{"formula": "Ti2Rh3Cu", "sg": "P-3m1", "xc": "GGA-PBEsol", "formation energy [eV per atom]": -0.67}
{"formula": "CaFe2BiO6", "sg": "R3", "xc": "GGA-PBEsol", "remark": "doubtful", "formation energy [eV per atom]": -1.68}
{"formula": "MgSc₅Cu₃Ni₃", "sg": "Imm2, orthorhombic", "xc": "HSE", "formation energy [eV per atom]": -0.35}
{"formula": "AuAsO₄", "sg": "I4̄, tetragonal", "xc": "r²SCAN", "formation energy [eV per atom]": -0.76}
{"formula": "ScGaO₃", "sg": "R3̄, rhombohedral", "xc": "GGA-PBEsol", "formation energy [eV per atom]": -2.70}
{"formula": "AgGa4Al3", "sg": "C2/m", "xc": "optB88-vdW", "remark": "doubtful: it includes the strain energy of another functional's geometry", "formation energy [eV per atom]": 0.05}
{"formula": "HfTi2PtAu2Al3", "sg": "Amm2", "xc": "GGA-PBEsol", "formation energy [eV per atom]": -0.70}
{"formula": "In₅BAs₆", "sg": "Pm, monoclinic", "xc": "MS2", "remark": "doubtful: it includes the strain energy of another functional's geometry", "formation energy [eV per atom]": -0.05}
{"formula": "CrMn₃Ni₂", "sg": "Amm2, orthorhombic", "xc": "BEEF-vdW", "remark": "doubtful: it includes the strain energy of another functional's geometry", "formation energy [eV per atom]": 0.12}
{"formula": "TiAuAl", "sg": "I4mm, tetragonal", "xc": "WC", "remark": "doubtful: it includes the strain energy of another functional's geometry", "formation energy [eV per atom]": -0.47}
{"formula": "ScCu₂Si", "sg": "Cmcm, orthorhombic", "xc": "r2SCAN+D3(BJ)-ATM", "remark": "doubtful: it includes the strain energy of another functional's geometry", "formation energy [eV per atom]": -0.49}
{"formula": "RuIr₃S₈", "sg": "R3̄, rhombohedral", "xc": "r²SCAN", "formation energy [eV per atom]": -0.49}
{"formula": "InGa3P4", "sg": "Pm-3m", "xc": "BEEF-vdW", "formation energy [eV per atom]": 0.07}
{"formula": "SnZnSSe", "sg": "R3m, rhombohedral", "xc": "rev-vdW-DF2", "formation energy [eV per atom]": -0.51}
{"formula": "Zr₄Pd₂Bi₅Sb", "sg": "Fmm2, orthorhombic", "xc": "PET-OMat-S (machine-learned potential)", "formation energy [eV per atom]": -0.35}
{"formula": "ordered MgZn₀.₇₅Cd₀.₂₅LaIn", "sg": "P4̄3m, cubic", "xc": "PET-MAD-S 1.6 (machine-learned potential)", "formation energy [eV per atom]": -0.42}